Simulation summary

- AuTlSeTe in P3m1, No. 156, at 2 GPa: DFT-PBEsol volume 29.9 Å³ per atom
- WSSe in P3̄m1, No. 164: PBE+D3(BJ) volume 18.6 Å³ per atom